When the (10-10) alpha-nickel(II) sulfide surface (P63/mmc, No. 194) (14.9 Å thick) is calculated with PBE, the average distance from each atom to its closest neighbor is 2.348 Å, the film thickness (nucleus to nucleus) is 13.81 Å and the shortest interatomic distance is 2.329 Å. When selenium-site bismuth (BiSe) (site 1 of 2) in ε-indium monoselenide (6.25% Bi substitution) is calculated with r2SCAN (remark: doubtful), the net μ_spin per cell is 0.333 μB and the highest spin magnetic moment among all atomic sites is 0.033 μB. We ran r2SCAN on the (110) Ti3Co2NiSi3 surface (Amm2, No. 38) (7.0 Å thick) and found that its E_vac − EF is 4.18 eV. When neutral antisite hafnium on the platinum sublattice (HfPt) in HfPtSi2 (Pmn21, No. 31) (32 atoms per supercell) is calculated with PBEsol, the mean radial displacement of the defect's first coordination shell (positive outward) is 0.076 Å and the maximum host-atom displacement is 1.001 Å.